crystal & space group & theory & remark & formation energy [eV/atom] \\
\hline
Fe$_{7}$RhNi$_{2}$ & P3m1 & PET-OMat-S (machine-learned potential) & - & 0.1 \\
MgLuNi2P2 & P-3m1 & OFR2 & - & -0.9 \\
NaIn$_{2}$LaP$_{2}$ & P$\bar{3}$m1 & BLYP & doubtful: it includes the strain energy of another functional's geometry & -0.3 \\
La$_{3}$Cu & Cmcm & WC & doubtful: it includes the strain energy of another functional's geometry & 0.0 \\
Zn3SnSi2O8 & C2/m & GGA-PBEsol & - & -1.8 \\
NiMoF6 & R-3 & vdW-DF2 & - & -2.5 \\
ScAgZnAl & F-43m & r2SCAN+rVV10 & - & -0.3 \\
EuNi$_{4}$Sb$_{2}$ & R$\bar{3}$m & MACE-MPA-0 (machine-learned potential) & - & -0.3 \\
Fe$_{2}$Co$_{3}$PtNi$_{2}$ & Pmm2 & r²SCAN & - & -0.1 \\
PtIn$_{2}$ & I4/mcm & GGA-PBEsol & - & -0.4 \\
NbW$_{3}$SSe$_{7}$ & P3m1 & LDA & doubtful: it includes the strain energy of another functional's geometry & -0.7 \\
ordered PbS$_{0.5}$Te$_{0.5}$ & P4/mmm & r²SCAN & - & -0.5 \\
MnFePtNi$_{5}$ & Amm2 & MACE-MPA-0 (machine-learned potential) & - & -0.2 \\
LiP$_{3}$O$_{8}$ & C2/m & RPA@r2SCAN & - & -2.2 \\
Ni$_{6}$GaAl$_{5}$ & Cmmm & SevenNet-0 (machine-learned potential) & - & -0.6 \\
Li$_{3}$Ge & Fm$\bar{3}$m & r²SCAN & - & -0.3 \\